Computed values

Formula & Space group & System & Method & Remark & Result \\
\hline
γ-InSe & R3m & electrons & PBEsol on HSE06 bands + spin-orbit coupling & The mobility isn't shown to be converged with the carriers' mesh of wavevectors & carrier drift mobility (300 K) 1300 cm²/Vs; weighted carrier mobility at 300 K 56 cm²/Vs; D(300 K) 34 cm²/s; momentum relaxation time at 300 K 95 fs; transport effective mass at 300 K 0.13 m_0; total density-of-states effective mass at 300 K 0.13 m_0 \\
hexagonal InGaO$_3$ & P6$_3$/mmc & conduction electrons & PBEsol on HSE06 bands & - & drift mobility along the a axis at 300 K 380 cm²/Vs; c-axis drift mobility (300 K) 300 cm²/Vs \\
ceria (CeO$_2$) & - & p-type conduction & PBEsol on HSE06 bands & - & carrier drift mobility (300 K) 23 cm²/Vs; weighted carrier mobility at 300 K 460 cm²/Vs; D(300 K) 0.59 cm²/s; momentum relaxation time at 300 K 18 fs; acoustic phonon contribution to resistivity (to the nearest 5%) 20; transport effective mass at 300 K 1.4 m_0 \\
sinoite (disilicon dinitride oxide) & - & conduction electrons & PBEsol on HSE06 bands & - & carrier drift mobility (300 K) 280 cm²/Vs; weighted carrier mobility at 300 K 87 cm²/Vs; D(300 K) 7.2 cm²/s; momentum relaxation time at 300 K 74 fs; acoustic phonon contribution to resistivity (to the nearest 5%) 10; transport effective mass at 300 K 0.47 m_0 \\
scheelite strontium tungstate & - & p-type conduction & PBEsol on HSE06 bands + spin-orbit coupling & The power factor isn't converged with the carriers' mesh of wavevectors; At their thermal speed the carriers would travel less than 0.5 nm between collisions, so transport in bands, which the calculation assumes, doesn't hold & carrier drift mobility (300 K) 2.2 cm²/Vs; weighted carrier mobility at 300 K 16 cm²/Vs; D(300 K) 0.057 cm²/s; momentum relaxation time at 300 K 4.7 fs; acoustic phonon contribution to resistivity (to the nearest 5%) 0.00; transport effective mass at 300 K 3.7 m_0 \\
alpha-tin selenide & - & p-type conduction & PBEsol on HSE06 bands + spin-orbit coupling & The mobility isn't shown to be converged with the carriers' mesh of wavevectors; Its two meshes differ by a factor of 1.5 or more, so the mobility and what follows from it may be far off & drift mobility along the a axis at 300 K 62 cm²/Vs; b-axis drift mobility (300 K) 160 cm²/Vs; c-axis drift mobility (300 K) 240 cm²/Vs \\
sulfur trioxide & P2$_1$/c & conduction electrons & PBEsol on HSE06 bands & The power factor isn't converged with the carriers' mesh of wavevectors & carrier drift mobility (300 K) 45 cm²/Vs; weighted carrier mobility at 300 K 30 cm²/Vs; D(300 K) 1.2 cm²/s; momentum relaxation time at 300 K 20 fs; acoustic phonon contribution to resistivity (to the nearest 5%) 0.00; transport effective mass at 300 K 0.78 m_0 \\
rutile tin dioxide & P4$_2$/mnm & conduction electrons & PBEsol on HSE06 bands & - & drift mobility along the a axis at 300 K 340 cm²/Vs; c-axis drift mobility (300 K) 490 cm²/Vs \\
wurtzite cadmium selenide & - & p-type conduction & PBEsol on HSE06 bands + spin-orbit coupling & - & carrier drift mobility (300 K) 48 cm²/Vs; weighted carrier mobility at 300 K 44 cm²/Vs; D(300 K) 1.2 cm²/s; momentum relaxation time at 300 K 26 fs; acoustic phonon contribution to resistivity (to the nearest 5%) 5; transport effective mass at 300 K 0.94 m_0 \\
stannite Cu2ZnGeS4 & I-42m & electrons & PBEsol on HSE06 bands + spin-orbit coupling & - & carrier drift mobility (300 K) 870 cm²/Vs; weighted carrier mobility at 300 K 85 cm²/Vs; D(300 K) 22 cm²/s; momentum relaxation time at 300 K 110 fs; acoustic phonon contribution to resistivity (to the nearest 5%) 0.00; transport effective mass at 300 K 0.23 m_0 \\
InSiTe$_3$ & P$\bar{3}$1m & p-type conduction & PBEsol on HSE06 bands + spin-orbit coupling & - & drift mobility along the a axis at 300 K 290 cm²/Vs; c-axis drift mobility (300 K) 120 cm²/Vs \\
α-alumina & R$\bar{3}$c & p-type conduction & PBEsol on HSE06 bands + spin-orbit coupling & - & carrier drift mobility (300 K) 10 cm²/Vs; weighted carrier mobility at 300 K 98 cm²/Vs; D(300 K) 0.26 cm²/s; momentum relaxation time at 300 K 20 fs; acoustic phonon contribution to resistivity (to the nearest 5%) 15; transport effective mass at 300 K 3.5 m_0 \\
chalcopyrite AgAlSe2 & I-42d & electrons & PBEsol on HSE06 bands & - & carrier drift mobility (300 K) 590 cm²/Vs; weighted carrier mobility at 300 K 41 cm²/Vs; D(300 K) 15 cm²/s; momentum relaxation time at 300 K 60 fs; acoustic phonon contribution to resistivity (to the nearest 5%) 5; transport effective mass at 300 K 0.18 m_0 \\
4H-silicon carbide & - & p-type conduction & PBEsol on HSE06 bands + spin-orbit coupling & - & carrier drift mobility (300 K) 120 cm²/Vs; weighted carrier mobility at 300 K 340 cm²/Vs; D(300 K) 3.1 cm²/s; momentum relaxation time at 300 K 90 fs; acoustic phonon contribution to resistivity (to the nearest 5%) 40; transport effective mass at 300 K 1.3 m_0 \\